Computed values

[HSE06 hybrid DFT] Nb5Ru3 (P4/mmm), (110) surface, 9.0 Å film: theoretical band-gap energy = 0.00 eV
[rVV10] Sn2BiSb3Te8 (Cm), neutral point defect V(Te) (site 5 of 8), 42-atom cell, from the pure elements: E_form = 1.57 eV
[r2SCAN meta-GGA] CsInVCl6(11-20) surface (P312), 13.0 Å film (remark: not the ground state): magnetic moment = 0.33 μ_B/atom
[DFT (PBEsol)] ScRh4 (C2/m), point defect La(Sc), 1 in 6: average DOS within approximately ±0.4 eV of the Fermi level = 1.086 states/eV per atom
[SevenNet-0 (machine-learned potential)] Nb5Fe4Si4 (I4/m), neutral point defect Nb(Fe), 26-atom cell, from the pure elements: E_form = 0.84 eV
[r2SCAN meta-GGA] Mg3PdZn, (110)-cut slab, about 9 Å thick (on the ordered crystal's own axes), with Al for the outermost Mg: electron work function = 3.94 eV
[SevenNet-l3i5 (machine-learned potential)] Cs2Ga2As2O (C2/m): incompressibility = 19 GPa
[DFT (PBEsol)] Ca3PdIn3Ge2(10-10) surface (P-62m), 18.9 Å film: γ_surf = 0.97 J m-2
[HSEsol] YZn2Ge2(110) surface (Cmcm), 7.8 Å film: theoretical band-gap energy = 0.00 eV
[HSE06 hybrid DFT] ZrAuGe2 (P4/mmm), neutral Ge-on-Au antisite, 32-atom cell: average DOS within approximately ±0.4 eV of the Fermi level = 0.377 states/eV per atom
[HISS] NaBC(11-20) surface (P6_3/mmc), 4.2 Å film: theoretical Eg^dir = 2.194 eV
[rVV10] SnSi5 (P1), neutral point defect V(Si) (site 6 of 10), 36-atom cell, Sn-rich (remark: doubtful: it includes the strain energy of another functional's geometry): E_form = 1.22 eV
[DFT (PBEsol)] La3Cu (P4/mmm), (110) surface, 12.8 Å film: average DOS within approximately ±0.2 eV of the Fermi level = 1.273 states/eV per atom
[r2SCAN meta-GGA] Ti3NbAl2N2 (P3m1), point defect Mn(Ti) (site 1 of 3), 1 in 12 (remark: doubtful): total spin moment ms of the cell = 2.911 μB
[r2SCAN+rVV10] Rh3NiGa2(11-20) surface (P-3m1), 8.4 Å film (remark: doubtful: it includes the strain energy of another functional's geometry): γ_surf = 2.21 J m-2
[DFT-LDA] InGaS2Se(010) surface (Cm), 5.7 Å film: theoretical band-gap energy = 1.60 eV
[r2SCAN meta-GGA] Mg3MoO6 (R3), neutral point defect Mg(Mo), 70-atom cell, from the pure elements: E_form = 8.28 eV
[DFT (PBEsol)] Fe3Ni2(100) surface (Pmna), 8.0 Å film: γ_surf = 2.51 J m-2
[r2SCAN meta-GGA] ZrRhCuSi2(100) surface (I-4m2), 7.5 Å film: average DOS within approximately ±0.2 eV of the Fermi level = 0.653 states/eV per atom
[r2SCAN meta-GGA] BaTlAs(11-20) surface (P3m1), 4.6 Å film: γ_surf = 0.49 J m-2
[r2SCAN meta-GGA] FePtAu4 (C2/m): cell volume per atom = 16.5 Å^3/atom
[rev-vdW-DF2] Mo2S3Te, sheet (remark: doubtful): conduction band minimum below the vacuum level = 4.81 eV
[PBE0] Sr2As (I4/mmm), neutral point defect V(Sr) (8-fold site), 30-atom cell (remark: doubtful: the moment doesn't fit the electron count, so bands are partly filled on this k-mesh): theoretical energy gap between occupied and unoccupied states = 0.000 eV, total spin moment ms of the cell = 1.5 μB, maximum site-projected spin moment = 0.055 μB
[SCAN+rVV10] TiMo3S2Se6 (Cm): average DOS within approximately ±0.4 eV of the Fermi level = 0.290 states/eV per atom
[DFT-LDA] Ge, substitutional vanadium dopant, 1 in 54 (remark: doubtful: the moment doesn't fit the electron count, so bands are partly filled on this k-mesh): theoretical energy gap between occupied and unoccupied states = 0.000 eV
[r2SCAN meta-GGA] PtAg5 (P4/mmm), neutral point defect V(Pt), 24-atom cell: average DOS within approximately ±0.4 eV of the Fermi level = 0.323 states/eV per atom
[BEEF-vdW] Hf3Si2(100) surface (P4/mbm), 10.5 Å film: average DOS within approximately ±0.2 eV of the Fermi level = 0.876 states/eV per atom
[r2SCAN meta-GGA] Sc4FeTe(001) surface (C2/c), 10.1 Å film: average DOS within approximately ±0.2 eV of the Fermi level = 0.929 states/eV per atom
[r2SCAN+SOC] HfPd14Al (P4/mmm), neutral point defect V(Pd) (site 5 of 5), 32-atom cell, from the pure elements (remark: doubtful: it includes the strain energy of another functional's geometry): E_form = 1.46 eV
[r2SCAN+D4+SOC] Rb2AgPS4(100) surface (P-1), 11.5 Å film (remark: doubtful: it includes the strain energy of another functional's geometry): γ_surf = 0.31 J m-2
[DFT (PBEsol)] Ti5Cu3Al2 (P3m1), neutral point defect V(Ti) (site 2 of 5), 40-atom cell: average DOS within approximately ±0.4 eV of the Fermi level = 0.832 states/eV per atom
[r2SCAN meta-GGA] KZnP(11-20) surface (P6_3/mmc), 8.1 Å film: conduction band minimum below the vacuum level = 2.12 eV